WC run on Al4NiPt2Ru in Cmmm, (010) biaxial strain, ε = +2% finished: average DOS within approximately ±0.2 eV of the Fermi level = 0.460 states/eV per atom
PET-OMAD-S (machine-learned potential) run on W2B in I4/mcm, applied [001]–[100] shear of +3.6% finished: strain-induced change in total energy = 7.938 meV atom⁻¹, shear stress = 5.860 GPa
SevenNet-l3i5 (machine-learned potential) run on CuCoCl3I in P1 finished: lowest zone-centre optic mode frequency (negative when imaginary) = 31.40 cm^-1
AM05 run on Cu3SrGe4O12 in Im-3 finished: net magnetization = 0.15 μB per atom
SG4 run on TlVN2 in Fd-3m finished: atomic volume = 17.1 Å^3/atom
r2SCAN-L run on Al4InP4Sb in R3m, (0001) biaxial strain, ε = +1% finished: atomic volume = 23.3 Å^3/atom
OFR2 run on Co6PtMo in P4/mmm finished: calculated bandgap = 0.00 eV
DFT (LDA) run on Pd3Rh2 in R-3m, under 8 GPa pressure finished: average DOS within approximately ±0.2 eV of the Fermi level = 1.672 states/eV per atom
rVV10 run on Mg3Co2Mn in P4/mmm finished: average DOS within approximately ±0.2 eV of the Fermi level = 1.182 states/eV per atom, spin polarization around the Fermi energy = -61.94 %, max. atomic spin moment m_s = 3.497 Bohr magnetons
SCAN+rVV10 run on Sb4Te3 in R-3m, +2.4% uniaxial strain along [0001] finished: strain-induced change in total energy = 1.579 meV atom⁻¹, uniaxial tensile stress (negative in compression) = 0.615 GPa
TASK run on Cd5BeTe6 in P3m1 finished: conduction-band effective mass = 0.15 m0
rVV10 run on ZrSnPt3Se10 in P3m1, +1.6% biaxial strain in the (0001) plane finished: average DOS within approximately ±0.4 eV of the Fermi level = 0.249 states/eV per atom, strain-induced change in total energy = 5.150 meV atom⁻¹, direction-averaged in-plane stress σ_ip (positive for tension) = 2.145 GPa
hybrid DFT (HSE06) run on PbMg3SeTe3 in Pmm2 finished: formation enthalpy = -0.88 eV per atom
PET-OMat-S+D3(BJ) (machine-learned potential) run on 2H-WS2 in P63/mmc, +3.6% shear strain between [11-20] and [1-100] finished: strain-induced change in total energy = 6.698 meV atom⁻¹, shear stress = 3.372 GPa
DFT-PBEsol run on NiPt2Co3Fe2 in I-4m2 finished: unit-cell edge length a = 3.644 angstrom, c-axis lattice parameter = 14.38 angstrom, ρ = 12.82 g/cm3, mean nearest-neighbour (NN) spacing = 2.543 angstrom
DFT (LDA) run on GaAlCr4 in Cmmm finished: atomic volume = 11.8 Å^3/atom
SCAN run on CuCoRhMo in F-43m (remark: not the ground state) finished: average DOS within approximately ±0.2 eV of the Fermi level = 0.659 states/eV per atom, mean Fermi speed = 2.513 10⁵ m/s, spin polarization around the Fermi energy = 67.89 %, max. atomic spin moment m_s = 1.474 Bohr magnetons
DFT (r2SCAN) run on Zn2WZr5 in I4/mmm finished: formation enthalpy = -0.06 eV per atom
r2SCAN+D4 run on C10H4P2S2 in P21/c finished: formation enthalpy = 0.29 eV per atom
r2SCAN+D3(BJ) run on Al2YB5N8 in P3m1 finished: ρ = 2.917 g/cm3, mean nearest-neighbour (NN) spacing = 1.649 angstrom, unit-cell edge length a = 2.733 angstrom, c-axis lattice parameter = 27.20 angstrom, mean distance between the yttrium site and the 3 closest atoms = 1.999 angstrom
MACE-MPA-0 (machine-learned potential) run on AgGdMg2 in I4/mmm finished: formation enthalpy = -0.09 eV per atom
r2SCAN+D3(BJ) run on SnZrSe4 in P2/m finished: atomic volume = 26.1 Å^3/atom
PET-OMAD-S (machine-learned potential) run on Al4Ga2N3As3 in P3m1, [1-100] axis strained uniaxially by -1.6% finished: atomic volume = 16.1 Å^3/atom
TM run on AlInO2 in Cm finished: conduction-band effective mass = 0.61 m0